First-principles data

compound & system & method & remark & initial-state Si 2p binding-energy shift caused by the defect (one atom 3.7 Å from the defect's centre) [eV] & initial-state Si 2p binding-energy shift caused by the defect (mean over 2 atoms 3.8 Å from the defect's centre) [eV] & initial-state Si 2p binding-energy shift caused by the defect (mean over 3 atoms 3.9 Å from the defect's centre) [eV] & initial-state Si 2p binding-energy shift caused by the defect (one atom 4.0 Å from the defect's centre) [eV] \\
\hline
SiO2 on Si(001) & Si dangling bond (backed by three Si, a model of the Pb1 centre) with P in place of the Si (charge 0; 0.6 Å into the Si from the interface; nearest its centre are P at 0.0 Å, Si at 2.3 Å and Si at 2.3 Å) in a stack & PBEsol on HSE06 geometries & atoms' shifts narrowly missed their lab check; one small model of the interface & -0.06 & -0.03 & 0.04 & 0.05 \\